Computed values

* TiTaCo2 (P4/mmm): r2SCAN interband ε2 (0.5 eV) 35, interband ε2 (0.75 eV) 34, interband ε2 (1 eV) 24, interband ε2 (1.25 eV) 18, interband ε2 (1.5 eV) 17, interband ε2 (2 eV) 19
* rhombohedral Ga4Pt2RhSr (R-3m, No. 166): r2SCAN electrons per atom (filled shells, Ga 4p) 2.2, band centre from the Fermi level (filled shells, Ga 4p) -3.68 eV
* C7H4O2SZn (C2/c): r²SCAN+rVV10 hole mass (along c) 1.9 m_e, hole mass (along b) 4.9 m_e
* monoclinic BaSiP2O8 (C2/m, No. 12): HSE06 theoretical least direct gap 7.46 eV, theoretical band gap with spin-orbit coupling 7.40 eV
* hexagonal Mo3VSe8 (P-6m2, No. 187): r²SCAN+rVV10 log moment slope with log volume 0.60, hydrostatic bulk modulus 34.7 GPa
* Cs2PbCl4 (I4/mmm): r²SCAN+rVV10 nearest neighbours (Pb–Cl) 2.80 Å, nearest neighbours (Cs–Cl) 3.36 Å
* orthorhombic NbZrB2 (Amm2, No. 38): r2SCAN formation energy -0.8 eV/atom
* orthorhombic Al2RhSc (Cmcm, No. 63): r2SCAN field gradient Vzz (Al) 1.76 ×10²¹ V/m², field gradient's asymmetry (Al) 0.26, quadrupole coupling size (Al) 6.25 MHz, highest NQR line (Al) 1.85 MHz